Calculated properties

Q: What does RPBE give for Cu substituting for Ru at the Σ5 (210)[001] symmetric tilt grain boundary in RuAl with the CsCl structure (1.19 nm² per solute atom) (remark: not checked against measurements)?
A: The ΔE$_{seg}$ for the lowest-energy segregation site, bulk RuAl substitutional reference (negative = attractive) is 0.00 eV.